DFT results

mixed H/F-terminated Si(110), made from the one-H-per-top-Si-atom surface by replacing 4.8 H per nm² with F, removal of one surface atom as SiF(g), 1.25 nm² slab cell / RPBE//r²SCAN+rVV10 (remark: not checked against measurements; an upper bound) / removal energy at the easiest site found, with any ligands taken from the surface: 4.57 eV
initially bare Cu(110), after adsorbing 5.6 I per nm², removal of one surface atom as CuI2(g), 0.72 nm² cell / rev-vdW-DF2//r²SCAN+rVV10 (remark: not checked against measurements; an upper bound) / removal energy at the easiest site found, with any ligands taken from the surface: 4.63 eV
initially bare Si0.5Ge0.5(100), with buckled dimers (p(2×2)), after adsorbing 6.5 HCl per nm², removal of one surface atom as SiCl4(g), 1.23 nm² slab cell / rev-vdW-DF2//r²SCAN+rVV10 (remark: not checked against measurements; a rebuilt layer, which a real surface needn't reach; an upper bound; one random arrangement of the alloy) / removal energy at the easiest site found, with any ligands taken from the surface: 2.20 eV